PET-OMat, anharmonic (SCPH) (on a structure that the potential relaxed and DFT didn't) predicts that trigonal ordered Cs0.25Rb0.25Na0.5O (P-3m1, No. 164) (temperature: 300) has a lowest static phonon frequency in the supercell at room temperature (SCPH, machine-learned potential) of 29 cm-1, a lowest cell-doubling ω_static (SCPH, 300 K, MLIP) of 29 cm-1, a static frequency of the lowest-lying zone-centre optic mode, provided it is polar, at room temperature by SCPH with a machine-learning interatomic potential of 46 cm-1, a degree of anharmonicity σ at room temperature from SCPH with a machine-learning potential of 0.38, a vibrational contribution to the free energy at room temperature by SCPH with a machine-learned force field (MLFF) of -14.5 meV/atom and a minimum T with no imaginary phonon modes (SCPH + MLIP) of 0.0 K.